- F4 Li1 Na3 in Pm-3m: TDDFT on the F centre (PBE0, in an embedded cluster) mean energy of the F centre's absorption band by TDDFT 4.43 eV, photon energy of the lowest part of the F centre's band by TDDFT 4.43 eV, splitting of the F centre's band by TDDFT 0.00 eV
- F7 K1 Mg2 Rb2 in I4/mmm: TDDFT on the F centre (PBE0, in an embedded cluster) mean energy of the F centre's absorption band by TDDFT 3.46 eV, photon energy of the lowest part of the F centre's band by TDDFT 3.42 eV, splitting of the F centre's band by TDDFT 0.14 eV
- F1 Li1 in Fm-3m: TDDFT on the F centre (PBE0, in an embedded cluster) mean energy of the F centre's absorption band by TDDFT 5.43 eV, photon energy of the lowest part of the F centre's band by TDDFT 5.43 eV, splitting of the F centre's band by TDDFT 0.00 eV
- Cs2 F4 Mg1 in I4/mmm: TDDFT on the F centre (PBE0, in an embedded cluster) mean energy of the F centre's absorption band by TDDFT 2.93 eV, photon energy of the lowest part of the F centre's band by TDDFT 2.83 eV, splitting of the F centre's band by TDDFT 0.14 eV
- cubic antiperovskite Li3SeF: TDDFT on the F centre (PBE0, in an embedded cluster) mean energy of the F centre's absorption band by TDDFT 4.34 eV, photon energy of the lowest part of the F centre's band by TDDFT 4.34 eV, splitting of the F centre's band by TDDFT 0.00 eV
- antifluorite K2O: TDDFT on the F centre (PBE0, in an embedded cluster) mean energy of the F centre's absorption band by TDDFT 2.61 eV, photon energy of the lowest part of the F centre's band by TDDFT 2.61 eV, splitting of the F centre's band by TDDFT 0.00 eV
- cubic perovskite CsMgF3: TDDFT on the F centre (PBE0, in an embedded cluster) mean energy of the F centre's absorption band by TDDFT 4.30 eV, photon energy of the lowest part of the F centre's band by TDDFT 3.39 eV, splitting of the F centre's band by TDDFT 1.37 eV
- wurtzite BeS in P6_3mc: TDDFT on the F centre (PBE0, in an embedded cluster) mean energy of the F centre's absorption band by TDDFT 2.93 eV, photon energy of the lowest part of the F centre's band by TDDFT 2.78 eV, splitting of the F centre's band by TDDFT 0.22 eV
- Ca1 F2 in Fm-3m: TDDFT on the F centre (PBE0, in an embedded cluster) mean energy of the F centre's absorption band by TDDFT 3.18 eV, photon energy of the lowest part of the F centre's band by TDDFT 3.18 eV, splitting of the F centre's band by TDDFT 0.00 eV
- anticotunnite Na2S: TDDFT on the F centre (PBE0, in an embedded cluster) mean energy of the F centre's absorption band by TDDFT 2.67 eV, photon energy of the lowest part of the F centre's band by TDDFT 2.57 eV, splitting of the F centre's band by TDDFT 0.18 eV
- CsCl-type KI: TDDFT on the F centre (PBE0, in an embedded cluster) mean energy of the F centre's absorption band by TDDFT 1.96 eV, photon energy of the lowest part of the F centre's band by TDDFT 1.96 eV, splitting of the F centre's band by TDDFT 0.00 eV
- Br2 Cl2 Cs2 Mg1 in I4/mmm: TDDFT on the F centre (PBE0, in an embedded cluster) mean energy of the F centre's absorption band by TDDFT 2.82 eV, photon energy of the lowest part of the F centre's band by TDDFT 2.24 eV, splitting of the F centre's band by TDDFT 0.89 eV
- Cl6 K4 Mg1 in R-3c: TDDFT on the F centre (PBE0, in an embedded cluster) mean energy of the F centre's absorption band by TDDFT 2.86 eV, photon energy of the lowest part of the F centre's band by TDDFT 2.63 eV, splitting of the F centre's band by TDDFT 0.48 eV
- Li8 O1 S3 in I4/mmm: TDDFT on the F centre (PBE0, in an embedded cluster) mean energy of the F centre's absorption band by TDDFT 3.04 eV, photon energy of the lowest part of the F centre's band by TDDFT 2.73 eV, splitting of the F centre's band by TDDFT 0.92 eV
- Ca1 F1 Na1 O1 in P4/mmm: TDDFT on the F centre (PBE0, in an embedded cluster) mean energy of the F centre's absorption band by TDDFT 4.01 eV, photon energy of the lowest part of the F centre's band by TDDFT 3.70 eV, splitting of the F centre's band by TDDFT 0.95 eV
- Br6 Mg1 Rb4 in R-3c: TDDFT on the F centre (PBE0, in an embedded cluster) mean energy of the F centre's absorption band by TDDFT 2.43 eV, photon energy of the lowest part of the F centre's band by TDDFT 2.07 eV, splitting of the F centre's band by TDDFT 0.66 eV